Computed values

Calculations on the gas-phase abstraction reaction of AlH(CH3)2 with OH to give AlH(CH2)(CH3) and H2O with ωB97X-D3(BJ) yield a ΔS‡ (298 K, 1 bar, doublet path, vs. separated reactants) of -152.0 J/(mol K) and a change in zero-point energy on going from the free reactants to the doublet transition state of 1.5 kJ/mol.